First-principles data

According to DFT-PBEsol, TaScN2O (space group Pmc2_1, #26) has a static relative permittivity of 33.4.